{"compound": "Cs2LiAsBr6", "space_group": "P4/mmm", "system": "on the lattice of Cs2LiSbBr6", "method": "revPBE+D3(BJ)", "computed E_gap [eV]": 0.00}
{"compound": "GeSSe", "space_group": "P1", "method": "HSE06@PBE", "computed E_gap [eV]": 2.69}
{"compound": "MgGaAlSe4", "space_group": "I-4", "system": "at 4 GPa", "method": "HSE06", "computed E_gap [eV]": 3.50}
{"compound": "AlLaS3", "space_group": "I-4m2", "system": "on the lattice of LaAlSe3", "method": "PBE", "computed E_gap [eV]": 0.45}
{"compound": "baddeleyite-type TiO2", "space_group": "P21/c", "system": "at 6 GPa", "method": "LDA", "computed E_gap [eV]": 2.10, "experimental value": "TiO2 (anatase, I41/amd) at ambient pressure: band gap = 3.2 eV (bulk)"}
{"compound": "Al2C4Ti3W3", "space_group": "P3m1", "method": "vdW-DF-cx", "computed E_gap [eV]": 0.00}
{"compound": "BaO6SrZr2", "space_group": "P4/mmm", "method": "PBE", "computed E_gap [eV]": 3.39}
{"compound": "O6Pb2TiZr", "space_group": "Amm2", "method": "mBJ", "computed E_gap [eV]": 2.94}
{"compound": "HfO8Zr3", "space_group": "I-42m", "method": "PBE", "computed E_gap [eV]": 4.22}
{"compound": "Al8O8Se3Te", "space_group": "C2/m", "system": "at 5 GPa", "method": "PBEsol", "computed E_gap [eV]": 0.00}
{"compound": "In3AlN4", "space_group": "C2/m", "system": "+2% uniaxial strain along [010]", "method": "HSE06@PBE", "computed E_gap [eV]": 1.28}
{"compound": "Ba2H3NO6", "space_group": "P-62m", "method": "r2SCAN", "computed E_gap [eV]": 3.24}